Computed values

Formula; Space group; Case; Functional; V/N [Å³/atom]
rhombohedral Mg2Zn2S3Te; R3m; (0001) in-plane biaxial strain of -0.75%; GGA-PBEsol; 22.8